DFT results

Sn3SeTe2 (P-3m1)
functional: PBEsol
ρ_calc: 6.492 g/cm3
average nearest-neighbor distance: 3.065 Å
lattice constant a: 4.374 Å
unit-cell edge length c: 10.66 Å
average distance from the Sn site to its 6 nearest neighbors: 3.089 Å